Computed values

Q: What does HSE06 ΔSCF on r2SCAN geometries give for a molybdenum-on-indium substitution paired with an aluminum-on-indium substitution in bixbyite In2O3 (charge +3, on the In site with 6 O at 2.18 Å and the In site with 6 O at 2.13 to 2.23 Å, atom: Al with 5 O at 1.85 to 1.97 Å, part of the defect) (remark: such values missed their lab check, which had only other elements)?
A: The Al 2p BE shift referenced to the aluminum-on-indium defect with charge 0 is 1.00 eV.

Q: What does r2SCAN ΔSCF on HSE06 geometries give for an Al atom (bonded to 3 O at 1.75 to 1.81 Å and 1 In at 2.89 Å; 1.6 Å from the defect's centre; 0.3 Å into the amorphous Al2O3 from the interface) at an O vacancy (charge 0; 0.6 Å into the amorphous In3GaZn2O8 from the interface) in a stack of amorphous Al2O3 on amorphous In3GaZn2O8 (remark: atoms' shifts narrowly missed their lab check; one small model of the interface; the frozen core made Al's shifts 12% off in test molecules)?
A: The Al 2p chemical shift relative to the same atom in the absence of the defect is -0.34 eV.

Q: What does r2SCAN ΔSCF on HSE06 geometries give for an Al atom (bonded to 4 O at 1.72 to 1.90 Å and 1 Cl at 2.43 Å; bonded to the added Cl; 0.8 Å into the amorphous Al2O3 from the interface) at an O vacancy with added Cl (charge +1; 2.1 Å into the amorphous Al2O3 from the interface) in a stack of amorphous Al2O3 on bixbyite In2O3(001) (remark: atoms' shifts narrowly missed their lab check; one small model of the interface; includes a wider rearrangement of the stack; the frozen core made Al's shifts 12% off in test molecules)?
A: The Al 2p XPS peak shift toward higher binding energy from the average position inside the amorphous Al2O3 before the defect is introduced is -0.49 eV.

Task: estimate the r2SCAN ΔSCF result for a germanium-on-aluminum substitution paired with a chlorine-on-oxygen substitution in sapphire (Al2O3) (charge -2, atom: Al with 4 O at 1.84 to 2.37 Å, 2.5 Å from the defect) (remark: such values missed their lab check, which had only other elements; less sure, as charge may have moved towards the hole).
Answer: Al 2p core-level shift relative to the perfect crystal -1.62 eV and screening contribution to the Al 2p binding-energy shift with respect to the pristine crystal -0.61 eV

Q: What does r2SCAN ΔSCF on HSE06 geometries give for an Al atom (bonded to 3 O at 1.71 to 1.75 Å and 1 N at 2.05 Å; bonded to the added N; 2.1 Å into the amorphous Al2O3 from the interface) at an O vacancy with 2 N in place of 2 O beside it (charge +6; 0.1 Å into the amorphous Al2O3 from the interface) in a stack of all-amorphous Al2O3-on-InGaZnO4 stack (remark: atoms' shifts narrowly missed their lab check; one small model of the interface; includes a wider rearrangement of the stack; an unsure alignment; atoms move off their sites; the frozen core made Al's shifts 12% off in test molecules)?
A: The Al 2p XPS peak shift toward higher binding energy from the average position inside the amorphous Al2O3 before the defect is introduced is 2.56 eV.

Q: What does r2SCAN ΔSCF on HSE06 geometries give for an Al atom (bonded to 3 O at 1.77 to 1.79 Å and 1 N at 1.78 Å; bonded to the added N; 5.1 Å into the amorphous Al2O3 from the interface) at an O vacancy with added N (charge -1; 5.3 Å into the amorphous Al2O3 from the interface) in a stack of all-amorphous Al2O3-on-InGaZn4O7 stack (remark: atoms' shifts narrowly missed their lab check; one small model of the interface; the frozen core made Al's shifts 12% off in test molecules)?
A: The Al 2p XPS peak shift toward higher binding energy from the average position inside the amorphous Al2O3 before the defect is introduced is -1.10 eV.